With optPBE-vdW, we obtain for the (010) surface of BaSr2RhO5 (Immm, No. 71) (8.9 Å thick layer) a net magnetic moment of 0.11 μB per atom. Calculations on the (110) surface of Ti3MoRh2 (P4/mmm, No. 123) (4.4 Å thick layer) with DFT (LDA) (remark: doubtful) yield a density of states within about 0.2 eV of the Fermi level of 1.192 states/eV per atom. With DFT-r2SCAN, we obtain for the (100) surface of SrMg2PtIn (I4mm, No. 107) (10.9 Å thick layer) a density of states within about 0.2 eV of the Fermi level of 0.533 states/eV per atom. Calculations on the point defect S_O (3-fold site) in Y6BiO12 (R-3, No. 148) (dopant: S, 8.33%) with AM05 yield a density of states within about 0.4 eV of the Fermi level of 0.463 states/eV per atom. Calculations on the neutral point defect V_P in HgP2 (P-3m1, No. 164) (27-site supercell) with r2SCAN+D3(BJ) yield a density of states within about 0.4 eV of the Fermi level of 0.169 states/eV per atom. With DFT-r2SCAN, we obtain for the neutral point defect V_F (4-fold site) in Li2BF5 (I41/amd, No. 141) (32-site supercell) a mean outward shift of the defect site's first shell of neighbours of 0.093 Å and a largest shift of a host atom of 0.094 Å. With DFT-r2SCAN, we obtain for MgSc5Zn4 (P4/mmm, No. 123) a lattice constant a of 3.337 Å and a lattice constant c of 17.49 Å. Calculations on Ca2Pd3AgAs4 (P-4m2, No. 115) with r2SCAN+D3(BJ)-ATM+SOC yield a density of states within about 0.4 eV of the Fermi level of 0.342 states/eV per atom. With WC, we obtain for CaLaCd2 (Fm-3m) a density of states within about 0.4 eV of the Fermi level of 0.724 states/eV per atom. With DFT (LDA), we obtain for the (100) surface of Ga2Al3As3Sb2 (Imm2, No. 44) (8.3 Å thick layer) (remark: doubtful: it includes the strain energy of another functional's geometry) a surface energy of 0.78 J/m². Calculations on K2ZrF6 (C2/c, No. 15) with DFT-r2SCAN yield a formation energy of -3.70 eV per atom. With SevenNet-0 (machine-learned potential), we obtain for Pd10CdNi (C2/m, No. 12) a volume of 15.5 Å³ per atom.